{"compound": "EuZnGeS4", "space_group": "Fddd", "method": "GGA-PBE", "formation energy from the elements [eV atom⁻¹]": -0.95}